{"formula": "ordered In0.6Al0.4P0.6Sb0.4", "sg": "Cm", "xc": "r²SCAN", "a-axis length [Å]": 7.334, "b-axis length [Å]": 4.246, "unit-cell parameter c [Å]": 17.56, "density [g/cc]": 4.507, "mean NN distance [Å]": 2.537, "average distance between In and its 4 nearest neighbours [Å]": 2.635}